compound; space group; method; mean bond length between the Be site and its 4 nearest neighbours [Å]
BeZn₃Hg₂S₅Se; Cm; HSE06; 2.230
BeZn4Se4Te; Cm; r²SCAN; 2.296